amorphous In-Ga-Zn oxide (In:Ga:Zn = 2:1:1), Zn atom (bonded to 4 O; 3.88 Å from the defect) at an O vacancy with one H 2.1 Å away (charge -1; as H on metal; the missing O was bonded to 2 In and 1 Ga; the metals nearest to the vacant site are Ga at 1.5 Å, In at 1.7 Å, In at 2.3 Å, Ga at 3.8 Å and In at 3.9 Å) by HSE06 on r2SCAN geometries (remark: such values missed their lab check; a learned potential made the glass; metals trap two of the electrons, and in HSE06 such forms are almost never as stable as charge +1) => zinc-67 quadrupolar coupling C_Q 15.4 MHz
a-InGaZnO (In:Ga:Zn = 2:3:1), Zn atom (bonded to 4 O; to 5 O without the defect; 3.56 Å from the defect) at interstitial H (charge -1; as H on metal; nearest metals Zn at 1.6 Å, Ga at 1.7 Å, Ga at 3.2 Å, Ga at 3.5 Å and Zn at 3.6 Å) by r2SCAN (remark: not checked against measurements; a learned potential made the glass; usually not the lowest form at this charge; without the cell's charged background, about 0.2 eV higher per unit of positive charge; with the core hole its sign may differ) => initial-state zinc 1s core-electron binding energy minus its mean value in the film without defects 0.30 eV, Zn 1s BE shift (initial state only, same atom, defective minus pristine) 0.09 eV
Ru substituting for Mo at the (112)[1-10] symmetric tilt grain boundary in C11b MoSi2, 1.22 solute atoms per nm² by PBEsol (remark: not checked against measurements) => segregation energy from the same sort of site in bulk MoSi2 (negative if bound) at the most stable site -0.30 eV
a-InGaZnO (In:Ga:Zn = 5:1:6), Zn atom (bonded to 5 O; to 4 O without the defect; 3.78 Å from the defect) at interstitial H (charge -1; as H on metal; nearest metals Zn at 1.6 Å, In at 2.6 Å, Zn at 2.7 Å, Ga at 3.1 Å and Zn at 3.1 Å) by r2SCAN (remark: not checked against measurements; a learned potential made the glass; usually not the lowest form at this charge; includes a lasting rearrangement of the glass; without the cell's charged background, about 0.2 eV higher per unit of positive charge; with the core hole its sign may differ) => initial-state zinc 1s core-electron binding energy minus its mean value in the film without defects -0.03 eV, Zn 1s BE shift (initial state only, same atom, defective minus pristine) -0.30 eV
aqueous-phase oxidation of Si(OH)-Si at its Si-Si bond (corner site, H-passivated Si10 cluster, (111) model) by ClO⁻, 3 further explicit waters, etchant at 1 mol/L, an alternative to the lowest path found, multistep oxidation by LC-ωPBE-D3(BJ)/SMD//B3LYP-D4 (remark: this method missed its lab check; only the oxidant's O transfer was searched, and its Cl transfer may be much faster) => Gibbs free energy of activation ΔG‡ at 25 °C for the greatest climb from the reactants or any previously reached minimum 83.7 kJ mol⁻¹
amorphous HfO2 film on amorphous Al2O3, Hf atom (bonded to 6 O at 2.00 to 2.23 Å; 2.7 Å from the defect's centre; 3.3 Å into the amorphous HfO2 from the interface) at an O vacancy (charge +2; 5.1 Å into the amorphous HfO2 from the interface) in a stack by HSE06 ΔSCF (remark: atoms' shifts narrowly missed their lab check; one small model of the interface; includes a wider rearrangement of the stack; the frozen core made Hf's shifts 21% too large in test molecules) => Hf 4f core-electron binding energy shift (ΔCEBE), zeroed at the interior average of the amorphous HfO2 film without the defect 0.58 eV
shorted capacitor of polar (Pca21) Hf0.5Zr0.5O2 (001) on Ti-ended TiN(111) and under Al(111), 8 cation planes thick, ordered alloy, rock-salt TiN and fcc Al strained to fit the film, abrupt single-domain model, polarization counted from cubic fluorite, polarized toward the top interface, at the interface that the polarization points toward by r2SCAN+rVV10 (remark: not checked against measurements; the top electrode is strained by up to 6.9%; an electrode reconstructed) => film–electrode spacing, measured from the outermost cations to the first electrode plane 2.41 angstrom, buckling of the first electrode layer 0.27 angstrom, areal charge density σ of the nearer electrode half from Bader analysis 1.44 e/nm², mean Bader charge on the outermost oxygen atoms of the film -1.47 e, z(outermost O) − z(outermost cations) in the film (z pointing outward) 0.44 angstrom
H3O⁺-promoted acid hydrolysis of the Si–N bond at the Si(NH2)2-NH unit of the silicon nitride model ring Si(NH2)2NH(SiH2NH)3 in water, 3 further explicit waters, etchant at 1 mol/L, associative path by r2SCAN-D4/SMD//B3LYP-D4 (remark: this method missed its lab check; probably overstates the barrier, as another protonated group would leave first; ωB97M-V's Si-N barriers are far below those from measured etch rates) => ΔG‡ at 25 °C (maximum rise in G from the reactants or any prior on- or off-path minimum) 64.1 kJ mol⁻¹, lg(k/s⁻¹) per bond from Eyring theory at 25 °C and c(etchant) = 1 mol/L 1.6